First-principles data

According to DFT (r2SCAN), MnMoO6 [Pc] (no spin) has a ρ of 4.33 g/cc, a crystal binding energy relative to isolated atoms of 4.71 eV per atom and a total density of states (TDOS) at EF of 0.425 per eV per atom.
According to r2SCAN+rVV10, I5YYb [R3m, #160] has a ρ of 5.03 g/cc, an energy relative to competing phases of 259 meV atom⁻¹ and a crystal binding energy relative to isolated atoms of 3.39 eV per atom.
According to DFT (r2SCAN), CuIrTi6 [P4/mmm, #123] has a ρ of 7.11 g/cc, an energy relative to competing phases of 98 meV atom⁻¹, a crystal binding energy relative to isolated atoms of 5.14 eV per atom and a total density of states (TDOS) at EF of 0.96 per eV per atom.
According to DFT (r2SCAN), Zn3WO6 [Pbca] has a ρ of 6.98 g/cc, an energy relative to competing phases of 46 meV atom⁻¹ and a crystal binding energy relative to isolated atoms of 4.84 eV per atom.
At the r2SCAN+U level, BeMn3O4 [I-42m, #121] shows a ρ of 4.39 g/cc.
At the DFT (r2SCAN) level, Cs3GeS3Te [C2/m, #12] shows a ρ of 3.46 g/cc, an energy relative to competing phases of 55 meV atom⁻¹ and a crystal binding energy relative to isolated atoms of 3.21 eV per atom.
According to DFT (r2SCAN), LaMn4Sb12 [Im-3, #204] has a ρ of 6.89 g/cc, an energy relative to competing phases of 86 meV atom⁻¹, a crystal binding energy relative to isolated atoms of 3.00 eV per atom and a total density of states (TDOS) at EF of 0.40 per eV per atom.
According to r2SCAN+rVV10, BaCrSb [P4/nmm] has a ρ of 5.73 g/cc, an energy relative to competing phases of 110 meV atom⁻¹ and a crystal binding energy relative to isolated atoms of 3.63 eV per atom.